DFT results

TM gives Zr2Co2Ag (space group Immm) (+1.5% biaxial strain in the (001) plane, other dimensions held) a net magnetic moment μ of 0.2 Bohr magnetons per atom.

r2SCAN predicts that Tl<sub>2</sub>MnCl<sub>5</sub>Br (space group I4mm, #107) (fixed Cs<sub>2</sub>MnCl<sub>5</sub>Br cell) has a net magnetic moment μ of 0.3 Bohr magnetons per atom.